Computed values

According to HISS, interstitial F in amorphous In-Zn oxide (In:Zn = 1:1) (at a site where it rests at charge -1 as a fluoride ion, with F bonded to In at 2.14 Å, In at 2.29 Å, Fermi level at the conduction band minimum, against ½F2) (remark: a learned potential made the glass; not checked against measurements; one site in one model) has a formation energy in charge state -1 of -3.70 eV.